compound  symmetry  case  functional  remark  result
CePdIn4  Cmcm, #63  -  r2SCAN+rVV10  the magnetic order is undecided  largest atomic moment 1.03 μB; magnetisation 0.00 T; size of the spin polarisation at Fermi level 0.00 %
SmCuW2O8  P-1  -  HSE06  4f levels left out  theoretical band gap 2.60 eV
hafnium germanate  I4_1/a, #88  -  r2SCAN  -  electron mass in the lightest direction 0.68 mₑ; electron mass in the heaviest direction 2.21 mₑ; electrons' distance to the next band at their edge 0.80 eV; electrons' least distance to the next band, among the states near their edge 0.63 eV; distance from the electrons' edge to the other spin's 0.00 eV; hole mass in the lightest direction 2.29 mₑ
Zr5NbC5  C2/m, #12  -  r2SCAN  -  density 6.65 g/cm³; energy above competing phases 66 meV/atom; cohesive energy 7.50 eV/atom; states at Fermi level 0.29 per eV per atom
Na2SiTeO6  R3, #146  -  r2SCAN  -  energy of formation -1.97 eV/atom
BaSn2Cl6  C2/m  -  HSE06+D3  -  energy of formation -1.70 eV/atom
(131) HfCrB4 surface  Cmmm, #65  -  the study of adsorption in HSE06+D4 (starting from r2SCAN's structures)  -  adsorption energy of H by HSE06+D4 -1.19 eV
Hf2GaSb3  P-4m2  -  r2SCAN  -  energy of formation -0.51 eV/atom
ThNbC2  R-3m, #166  V_{C} (q = 0) center, C-rich  r2SCAN  -  defect formation energy 0.40 eV
Nb48Si15As  P1, #1  -  r2SCAN  -  density 7.55 g/cm³; energy above competing phases 8 meV/atom; cohesive energy 6.45 eV/atom; states at Fermi level 0.60 per eV per atom
(10-10) LiCAF surface  P-31c, #163  -  HSE06, as a correction to r2SCAN+rVV10  -  ionisation energy by HSE06 10.79 eV; electron affinity by HSE06 at the most stable face 0.48 eV
fcc Ir  Fm-3m  -  r2SCAN  -  net moment 0.00 μB/atom